Calculated properties

Q: What does r2SCAN+rVV10 give for SrCaTe4 (P4/nbm) (remark: without LO-TO splitting)?
A: The highest phonon wavenumber at q = 0 (without LO–TO splitting) is 204 cm⁻¹.